First-principles data

PtCs₂C₂ (P-3m1, No. 164), (10-10)-plane biaxial strain: -1.5%; GLLB-SC; calculated smallest direct gap: 2.500 eV
WTe₂, freestanding sheet; PET-OMAD-S (machine-learned potential); lowest zone-center optical phonon frequency (negative if imaginary): 118.9 cm^-1